MgGeO3 (C2/m) / a fit to the RPA's screening (on r2SCAN's bands) / inverse range of the screening: 1.44 Å⁻¹
AgSnF₅·H₂O (Pc) / a fit to the RPA's screening (on r2SCAN's bands) / inverse range of the screening: 1.40 Å⁻¹